## Si3N4, primary Si recoil, β-Si3N4 structure, PKA coordinated by 4 N, 182-atom supercell, 0 K, recoil direction [-0.23 -0.31 0.54 1], 41° from the direction to a bonded neighbor, impact parameter 0.8 Å with the N atom 3.8 Å ahead, single trajectory at a PKA energy of 56.3 eV
r²SCAN results
remark: not checked against measurements; run without spin, though a magnetic state lies lower
stored energy E_stored of the displacement damage after structural relaxation: 14.99 eV

## Al–Mo pair (neutral atoms, isolated), ΔE = E_pair − ΣE_atom, lowest electronic state identified
scalar-relativistic Hartree-Fock results
remark: not checked against measurements
potential energy of interaction with the atoms 0.2 Å apart: 10102.3 eV
potential energy of interaction with the atoms 0.25 Å apart: 6202.3 eV
potential energy of interaction with the atoms 0.3 Å apart: 4045.8 eV
potential energy of interaction with the atoms 0.35 Å apart: 2790.8 eV
potential energy of interaction with the atoms 0.4 Å apart: 2012.4 eV
potential energy of interaction with the atoms 0.45 Å apart: 1475.8 eV

## amorphous In-Ga-Zn oxide (In:Ga:Zn = 4:2:3), O atom (bonded to 1 In and 2 Ga at 1.84 to 2.09 Å), defect-free, quenched sample 6
r²SCAN with semicore states results
remark: such values missed their lab check; a learned potential made the glass
nuclear quadrupole coupling constant C_Q of ¹⁷O: 5.21 MHz

## a stack of α-In2Se3-type In2S3 (fourfold side up), α-In2Se3-type In2S3 (fourfold side down) and α-In2Se3-type In2S3 (fourfold side up) (bottom to top) in AcBbA BcCaB CbAaC stacking, sites lettered from the bottom, anions in capitals
rev-vdW-DF2 results
remark: not checked against measurements
VBM relative to the vacuum level above: -5.638 eV
conduction band edge with respect to the vacuum level above the slab: -4.873 eV

## gas-phase reaction MoEt6 → MoHEt5 + C2H4
ωB97M(2)//PBE0-D3(BJ) results
remark: not checked against measurements
298 K reaction enthalpy: 59.0 kJ mol⁻¹

## cleavage of the Si–C bond in Si(OH)2F-CH3, a molecular model of low-k organosilicate glass, by aqueous HF, with 3 extra explicit water molecules and 1 M etchant, via an associative route
ωB97M-V/C-PCM//B3LYP-D4 results
remark: this method missed its lab check
ΔG of the reactant complex vs. separated reactants (25 °C): 22.9 kJ mol⁻¹
ΔG‡(TS1) vs. separated reactants (Si–F formation + H transfer, 25 °C): 57.8 kJ mol⁻¹
free energy of the adduct intermediate relative to the isolated reactants at 25 °C: 48.6 kJ mol⁻¹
ΔG(25 °C) for separated reactants → TS2 (2 H transfers accompanying Si–C cleavage): 158.7 kJ mol⁻¹
Gibbs free energy of the product complex relative to the separated reactants at 25 °C: -90.5 kJ mol⁻¹

## monoclinic HfO2 (space group P21/c), interstitial H next to interstitial N, in its lowest form at each charge
r²SCAN results
remark: the pair may not be bound; the supercell may bias an open shell's anisotropy; not checked against measurements
sensitivity of the defect formation energy to biaxial tensile strain in the (001) plane, charge state +3, electron chemical potential at the VBM: -112 meV/%
formation energy change per unit tensile strain under [100] uniaxial stress, q = +3, EF at the valence band maximum: 19 meV/%

## OH-covered Si/Ti-terminated Ti5Si3(0001), 1.44 nm² surface supercell
r²SCAN+rVV10//rev-vdW-DF2 results
remark: not checked against measurements; run without spin, with rev-vdW-DF2's change with spin added; the program warned about an electronic state
mean formation energy per adsorbate at 0.7 per nm², against H2O(g) and H2(g): -2.50 eV
mean formation energy per adsorbate at 2.8 per nm², against H2O(g) and H2(g): -2.18 eV

## Ta (space group Im-3m), free-standing 3.04 nm thick (110) film, 13 atomic layers, 300 K, current along [001]
PBEsol + non-self-consistent spin-orbit coupling on rescaled r²SCAN geometries results
remark: not checked against measurements; a lower magnetic state may have been missed
G_ball/W (ΔEF = -0.2 eV): 73.7 G₀/nm
G_ball/W (ΔEF = -0.1 eV): 70.9 G₀/nm
G_ball/W (ΔEF = +0.1 eV): 62.6 G₀/nm
G_ball/W (ΔEF = +0.2 eV): 59.3 G₀/nm

## clean (100) surface of silicon with p(2×2) ordering of buckled dimers, C atom (bonded to 3 H and C) of intact adsorbed EtOH, θ = 0.85 nm⁻²
r²SCAN+rVV10 results
length of the C–H bond: 1.09 angstrom
C-C bond distance: 1.50 angstrom
vertical position with respect to the top non-H surface atom prior to adsorption: 2.9 angstrom

## zinc-blende GaP (space group F-43m), Mo on Ga's site, charge +1, 2 unpaired electrons, no free-carrier scattering, 1e20 defects/cm³
PBEsol (partly with r²SCAN force constants) + T-matrix and Boltzmann transport results
remark: the same calculation in r2SCAN missed its lab check on dopants that give free carriers; the defect's scattering is probably a little low; leaves out scattering by the defect's spin or reorientation; from a small supercell, whose images affect the defect strongly
lattice thermal conductivity κL at 300 K for a boundary mean free path of 20 nm: 6.61 W/m-K
lattice thermal conductivity κL at 300 K for a boundary mean free path of 100 nm: 14.9 W/m-K
lattice thermal conductivity κL at 300 K for a boundary mean free path of 1000 nm: 32.1 W/m-K

## gaseous GeHBr2, name: dibromogermyl radical
ωB97M-V without VV10//ωB97X-D3(BJ) results
magnitude of the dipole moment: 1.59 D

## clean IrO2(110) surface, etch step *Ir + *OH + HCl(g) → *Ir-Cl + H2O(g) (HCl turning OH into H2O; once the site has reacted with 1 HCl), surface unit cell of 1.20 nm²
rev-vdW-DF2//r²SCAN+rVV10 results
remark: not checked against measurements; a better way to the gas may need less; its electronic state is in doubt
desorption energy of the product molecule: 2.28 eV

## P-4m2 Si3Ge with 3.8×10²⁰ B atoms/cm³ occupying 3.12% of the Ge positions, neutral dopants periodically arranged in the ordered alloy, cell fixed to the undoped r2SCAN one, site point group -42m
r²SCAN results
remark: not checked against measurements
⟨dNN⟩ around B: 2.094 angstrom
magnitude of the B off-centring from the lattice site: 0.00 angstrom
average first-nearest-neighbor (1NN) distance at the host site prior to substitution: 2.396 angstrom

## benzotriazole adsorbed on fluorinated α-Al2O3(0001), with 15.3 bridging F per nm², non-dissociative adsorption, θ = 0.73 nm⁻²
r²SCAN+rVV10 results
Bader net charge on the adsorbed molecule or its fragments: 0.04 e
change in vacuum level on adsorption: 0.02 eV

## GaN, substitutional P on the Ga site (PGa), defect charge +2, conc. 1E20 cm-3, temp. 300 K, relaxation-time approx., w/o free-carrier scattering
PBEsol (partly with r²SCAN force constants) + T-matrix and Boltzmann transport results
remark: the same calculation in r2SCAN missed its lab check on dopants that give free carriers; the defect's scattering is probably a little low
frequency below which phonons carry 50% of the heat: 2.1 THz
phonon mean free path Λ corresponding to a normalized cumulative thermal conductivity of 50%: 840 nm